First-principles data

| compound | space group | functional | result |
|---|---|---|---|
| Cu4Cd2Zn | R-3 | a learned potential, quasi-harmonic to first order, on a structure that the potential relaxed and DFT didn't | average Grüneisen parameter at room temperature from a machine-learning potential 2.19; α_V K_T (300 K, ML potential) 6.00 MPa/K; α_a(300 K) from a machine-learned interatomic potential 20.0 ppm/K; α_b (300 K, MLIP) 20.0 ppm/K; MLIP-predicted c-axis CTE at room temperature 18.7 ppm/K |
| trigonal PbDyBi3Si3O13 | P-3 | r2SCAN | shear elastic modulus 35 GPa; elastic modulus 93 GPa |